At the r²SCAN level, near-interface Sn_Ga plus H in an a-SiO$_2$/a-InGaZnO$_4$ stack (6.3 Å deep in a-InGaZnO$_4$, measured from interface 1) (remark: one site in one model; shallow levels aren't counted) shows a stable defect charge from VBM to CBM of amorphous InGaZnO$_4$ of 2 e.